Calculated properties

compound  symmetry  case  method  remark  result
clean Pt(111) surface  -  surface Pt atom (bonded to 9 Pt, and to Ru of the adsorbate; level with the adsorbate-free surface's top heavy atom; one of 2 alike) beside the adsorbed product of the step RuCp2 → Ru(C5H5)* + C5H5*, at a coverage of 0.94/nm²  r2SCAN on r2SCAN+rVV10 geometries  the program warned about the relaxation's electronic state; the product may have lower forms  Bader charge of Pt (ground state) -0.10 e; Bader charge of Pt (with the core hole, counting its charge) -0.07 e
one Pt atom on free-standing monolayer 1T-PtSe2 with one Pt vacancy  -  where it lands from below  r2SCAN+rVV10  -  Bader charge of Pt -0.09 e; Hirshfeld moment of Pt 0.00 μB; net spin moment 0 μB; shortest Pt-Se distance 2.38 Å; shortest Pt-Pt distance 2.56 Å
HfN  Fm-3m  Pt interstitial migration  r²SCAN  -  Bader charge of Pt (in the lowest state) -1.53 e; magnetic moment of Pt (in the lowest state) 0.0 μB; relaxation volume (in the lowest state) 28.8 Å³; shortest Pt-N distance (in the lowest state) 2.00 Å; shortest Pt-Hf distance (in the lowest state) 2.43 Å
monoclinic HfO2(010) between Pt(111) electrodes  -  Pt atom (bonded to 9 Pt at 2.69 to 3.02 Å and 2 Hf at 3.13 to 3.29 Å; 0.3 Å outside the electrode's outer plane) in a stack  r²SCAN  one small model of the interface  Bader charge of Pt (ground state) -0.34 e
Cu  Fm-3m  cleavage through a sheet of Pt on Cu sites in the (111) plane, 1 Pt per 4 primitive in-plane unit cells (planar density 4.52 × 10¹⁴ cm⁻²), electrically neutral cell, fracture plane between layers 2.06 Å apart, Pt inside the crystal before fracture  r²SCAN  -  Bader charge of Pt -0.73 e; shortest Pt-Cu distance 2.527 Å; expansion normal to the sheet 0.12 Å
Ru  P6<sub>3</sub>/mmc  Pt on Ru's site at the coherent twin boundary on (10-12)  r²SCAN  -  Bader charge of Pt (on the tighter site in the fault plane) -0.58 e; distance from Pt to its nearest atom (on the tighter site in the fault plane) 2.57 Å; Bader charge of Pt (far from the fault) -0.57 e; distance from Pt to its nearest atom (far from the fault) 2.671 Å; relaxation volume (far from the fault) 1.5 Å³
NiAl  Pm-3m  Pt on Ni's site at the antiphase boundary on (112), R = 1/2[11-1]  r²SCAN  -  Bader charge of Pt (on the site nearest the fault plane) -2.87 e; distance from Pt to its nearest atom (on the site nearest the fault plane) 2.542 Å; Bader charge of Pt (far from the fault) -3.09 e; distance from Pt to its nearest atom (far from the fault) 2.546 Å; relaxation volume (far from the fault) 5.8 Å³
single Pt atom on S-deficient freestanding monolayer 1T-HfS<sub>2</sub>, one S atom removed from the top surface  -  adsorption geometry, approach from the underside  r2SCAN+rVV10  -  Bader charge of Pt -0.69 e; Hirshfeld moment of Pt 0.00 μB; net spin moment 0 μB; shortest Pt-S distance 2.40 Å; shortest Pt-Hf distance 2.61 Å